Computed values

Within DFT (PBEsol), P on the Ni site at the (011) twin boundary in MnP-type NiSi (solute coverage of 1.51 nm⁻²) (remark: not checked against measurements) is found to have a most-stable-site segregation energy, bulk NiSi same-site reference, negative when bound of -0.42 eV.